First-principles data

Crystal & Space group & Theory & Remark & ⟨ε∞⟩ & Orientationally averaged refractive index in the long-wavelength limit \\
\hline
BeCd3Te4 & P3m1 & GGA-PBEsol & doubtful & 8.300 & 2.881 \\